DFT results

At the PBEsol level, Pt substituting for Ni in Ni3Ga7 [Im-3m] (1 in 12) shows a density of states within about 0.4 eV of the Fermi level of 0.260 states/eV per atom.
At the HSEsol level, Sc substituting for Zr in ZrCuGe [Pnma] (1 in 8) shows a density of states within about 0.4 eV of the Fermi level of 0.323 states/eV per atom.
At the HSE06 level, VMoMnFeAl [R3m] shows a density of states within about 0.4 eV of the Fermi level of 0.360 states/eV per atom.
At the PBEsol level, a neutral silver-on-gallium antisite defect (Ag$_{Ga}$) (4-fold site) in Sr$_{2}$Au$_{4}$AgGa$_{3}$ intermetallic [No. 21] (30-atom host supercell) shows a density of states within about 0.4 eV of the Fermi level of 0.406 states/eV per atom.
At the HISS level, In6AsSb5 [P-1] (remark: doubtful: this method may have relaxed the cell to another structure than the given one) shows a density of states within about 0.4 eV of the Fermi level of 0.348 states/eV per atom.
At the PBEsol level, a tin dopant on an aluminum site (Sn$_{Al}$) in Cu$_{3}$AlTe$_{4}$ (copper aluminum telluride) [No. 215] (substitution level 1/4) shows a density of states within about 0.4 eV of the Fermi level of 0.430 states/eV per atom.
At the PBEsol level, O substituting for C (site 2 of 2) in Y2C2Se [P-1] (1 in 12) shows a density of states within about 0.4 eV of the Fermi level of 0.284 states/eV per atom.
At the HSE06 level, Ta7Mo [Cmmm] shows a density of states within about 0.4 eV of the Fermi level of 0.985 states/eV per atom.